First-principles data

Task: estimate the r2SCAN result for As2Se5 (space group Fdd2).
Answer: density 3.88 g/cm³, energy above competing phases 30 meV/atom and cohesive energy 2.70 eV/atom
Experiment gives As2Se5 (amorphous, glass) a density of 4.53 g/cm³.

Q: What does r2SCAN give for perovskite Ti3AlC?
A: The density is 4.19 g/cm³, the energy above competing phases is -10 meV/atom, the cohesive energy is 5.72 eV/atom and the states at Fermi level is 0.53 per eV per atom.

Task: estimate the r2SCAN result for Cs2O2 (space group Immm).
Answer: density 4.70 g/cm³, energy above competing phases -81 meV/atom and cohesive energy 2.91 eV/atom
Experimentally, it has a density of 4.74 g/cm³ (powder, X-ray density).

Task: estimate the r2SCAN result for Mg2BN2Br (space group R-3m).
Answer: density 3.23 g/cm³, energy above competing phases 33 meV/atom and cohesive energy 4.66 eV/atom
In experiments on Mg2BN2Br (monoclinic), the density is 3.004 g/cm³ (powder, X-ray density).

Q: What does r2SCAN give for Mg2Ta2O7 (space group P21/c)?
A: The density is 6.97 g/cm³, the energy above competing phases is 56 meV/atom and the cohesive energy is 6.63 eV/atom.

Task: estimate the r2SCAN result for CaCo2Ge2 (space group I4/mmm).
Answer: density 6.13 g/cm³, energy above competing phases -53 meV/atom, cohesive energy 4.25 eV/atom and states at Fermi level 0.29 per eV per atom

Q: What does r2SCAN give for SrCuSeF (space group P4/nmm)?
A: The density is 5.70 g/cm³, the energy above competing phases is -14 meV/atom and the cohesive energy is 4.53 eV/atom.

Task: estimate the r2SCAN result for LaRh2P2 (space group P4/nmm).
Answer: density 7.96 g/cm³, energy above competing phases 2 meV/atom, cohesive energy 5.55 eV/atom and states at Fermi level 0.50 per eV per atom

Task: estimate the r2SCAN result for SiAs4Te7 (space group P-3m1).
Answer: density 5.93 g/cm³, energy above competing phases 89 meV/atom and cohesive energy 2.60 eV/atom

Q: What does r²SCAN+rVV10 give for InGaN2 (space group I-42d)?
A: The density is 6.67 g/cm³, the energy above competing phases is 31 meV/atom and the cohesive energy is 4.22 eV/atom.

Q: What does r2SCAN give for ScV3O9 (space group C2/c)?
A: The density is 2.66 g/cm³, the energy above competing phases is -3 meV/atom and the cohesive energy is 6.14 eV/atom.

Task: estimate the r²SCAN+U result for KAg2FeV2O8 (space group P-3).
Answer: density 4.75 g/cm³ and energy above competing phases -6 meV/atom